DFT results

crystal, space group, functional, result
Rb2RhTe3O12, #166, r2SCAN, field gradient Vzz (Te) -19.9 ×10²¹ V/m²; field gradient's asymmetry (Te) 0.11
Ca2SnMoO6, P21/c, r2SCAN, field gradient Vzz (Ca) -2.42 ×10²¹ V/m²; field gradient's asymmetry (Ca) 0.08; quadrupole coupling size (Ca) 2.39 MHz; highest NQR line (Ca) 0.511 MHz; field gradient Vzz (Sn) -5.77 ×10²¹ V/m²; field gradient's asymmetry (Sn) 0.54
Y6Bi3SbTe2, #12, r²SCAN+rVV10, field gradient Vzz (Sb) -1.53 ×10²¹ V/m²; field gradient's asymmetry (Sb) 0.83; quadrupole coupling size (Sb) 20.1 MHz; highest NQR line (Sb) 5.46 MHz; field gradient Vzz (Te) -1.95 ×10²¹ V/m²; field gradient's asymmetry (Te) 0.45
AgC2N5, #14, r2SCAN, field gradient Vzz (Ag) 13.8 ×10²¹ V/m²; field gradient's asymmetry (Ag) 0.96
C5H10CuO6, P21, r²SCAN+rVV10, field gradient Vzz (Cu) -14.1 ×10²¹ V/m²; field gradient's asymmetry (Cu) 0.12; quadrupole coupling size (Cu) 75.2 MHz; highest NQR line (Cu) 37.7 MHz
Ba4RhRe2O12, #160, r2SCAN, field gradient Vzz (Rh) 0.22 ×10²¹ V/m²; field gradient's asymmetry (Rh) 0.00
V2CrRu3, Cmmm, r2SCAN, field gradient Vzz (V) 0.66 ×10²¹ V/m²; field gradient's asymmetry (V) 0.55; quadrupole coupling size (V) 0.828 MHz; highest NQR line (V) 0.172 MHz; field gradient Vzz (Cr) -0.59 ×10²¹ V/m²; field gradient's asymmetry (Cr) 0.36
Ta4GeP, #124, r2SCAN, field gradient Vzz (Ta) -15.7 ×10²¹ V/m²; field gradient's asymmetry (Ta) 0.49; quadrupole coupling size (Ta) 1200 MHz; highest NQR line (Ta) 251 MHz; field gradient Vzz (Ge) 11.9 ×10²¹ V/m²; field gradient's asymmetry (Ge) 0.00
Ca2CrNb2O8, #2, r²SCAN+U, field gradient Vzz (Cr) 2.33 ×10²¹ V/m²; field gradient's asymmetry (Cr) 0.82; quadrupole coupling size (Cr) 8.46 MHz; highest NQR line (Cr) 4.68 MHz
Mg4In5, #139, r2SCAN, field gradient Vzz (Mg) -0.13 ×10²¹ V/m²; field gradient's asymmetry (Mg) 0.07; quadrupole coupling size (Mg) 0.618 MHz; highest NQR line (Mg) 0.185 MHz
SrCu2GaSi, #44, r2SCAN, field gradient Vzz (Sr) 2.97 ×10²¹ V/m²; field gradient's asymmetry (Sr) 0.95; quadrupole coupling size (Sr) 21.9 MHz; highest NQR line (Sr) 3.37 MHz; field gradient Vzz (Ga) -3.15 ×10²¹ V/m²; field gradient's asymmetry (Ga) 0.00
FeRu3Ga2, #123, r2SCAN, field gradient Vzz (Fe) 1.38 ×10²¹ V/m²; field gradient's asymmetry (Fe) 0.39; field gradient Vzz (Ga) -0.97 ×10²¹ V/m²; field gradient's asymmetry (Ga) 0.01; quadrupole coupling size (Ga) 4.03 MHz; highest NQR line (Ga) 2.02 MHz
Ca3Ag2In7, #166, r2SCAN, field gradient Vzz (Ag) -2.60 ×10²¹ V/m²; field gradient's asymmetry (Ag) 0.00
La2YScS4, #10, r2SCAN, field gradient Vzz (Y) 0.78 ×10²¹ V/m²; field gradient's asymmetry (Y) 0.80; field gradient Vzz (Sc) -0.19 ×10²¹ V/m²; field gradient's asymmetry (Sc) 0.53; quadrupole coupling size (Sc) 0.993 MHz; highest NQR line (Sc) 0.206 MHz
LaAg3Ga2, #65, r2SCAN, field gradient Vzz (La) 5.16 ×10²¹ V/m²; field gradient's asymmetry (La) 0.24; quadrupole coupling size (La) 25.7 MHz; highest NQR line (La) 5.48 MHz; field gradient Vzz (Ga) 3.52 ×10²¹ V/m²; field gradient's asymmetry (Ga) 0.20
MgPd2Zn10, #69, r2SCAN, field gradient Vzz (Mg) -0.51 ×10²¹ V/m²; field gradient's asymmetry (Mg) 0.99; quadrupole coupling size (Mg) 2.47 MHz; highest NQR line (Mg) 0.656 MHz; field gradient Vzz (Pd) -8.44 ×10²¹ V/m²; field gradient's asymmetry (Pd) 0.02
Ni3CuZn2, #123, r2SCAN, field gradient Vzz (Cu) 0.73 ×10²¹ V/m²; field gradient's asymmetry (Cu) 0.00; quadrupole coupling size (Cu) 3.87 MHz; highest NQR line (Cu) 1.93 MHz; field gradient Vzz (Zn) -0.22 ×10²¹ V/m²; field gradient's asymmetry (Zn) 0.00
LaBiS3, #11, r²SCAN+rVV10, field gradient Vzz (La) 7.62 ×10²¹ V/m²; field gradient's asymmetry (La) 1; quadrupole coupling size (La) 37.9 MHz; highest NQR line (La) 7.26 MHz; field gradient Vzz (Bi) -12.7 ×10²¹ V/m²; field gradient's asymmetry (Bi) 0.13
SrMg5Au3, #63, r2SCAN, field gradient Vzz (Sr) 3.08 ×10²¹ V/m²; field gradient's asymmetry (Sr) 0.10; quadrupole coupling size (Sr) 22.7 MHz; highest NQR line (Sr) 3.78 MHz
Ca2Cu7In12, #147, r2SCAN, field gradient Vzz (Ca) -1.25 ×10²¹ V/m²; field gradient's asymmetry (Ca) 0.00; quadrupole coupling size (Ca) 1.23 MHz; highest NQR line (Ca) 0.264 MHz
Sc2Hf2O7, #12, r2SCAN, field gradient Vzz (Sc) -3.90 ×10²¹ V/m²; field gradient's asymmetry (Sc) 0.69; quadrupole coupling size (Sc) 20.8 MHz; highest NQR line (Sc) 4.23 MHz; field gradient Vzz (Hf) -19.4 ×10²¹ V/m²; field gradient's asymmetry (Hf) 0.22
ZnGeP, #12, r2SCAN, field gradient Vzz (Zn) 7.85 ×10²¹ V/m²; field gradient's asymmetry (Zn) 0.43; quadrupole coupling size (Zn) 23.2 MHz; highest NQR line (Zn) 6.72 MHz; field gradient Vzz (Ge) 5.50 ×10²¹ V/m²; field gradient's asymmetry (Ge) 0.93
TiSb(PO4)3, #161, r2SCAN, field gradient Vzz (Ti) 0.82 ×10²¹ V/m²; field gradient's asymmetry (Ti) 0.00; quadrupole coupling size (Ti) 4.90 MHz; highest NQR line (Ti) 1.05 MHz; field gradient Vzz (Sb) 0.78 ×10²¹ V/m²; field gradient's asymmetry (Sb) 0.00
Ni2O(BO3), #62, r²SCAN+U, field gradient Vzz (B) 2.86 ×10²¹ V/m²; field gradient's asymmetry (B) 0.25; quadrupole coupling size (B) 2.81 MHz; highest NQR line (B) 1.42 MHz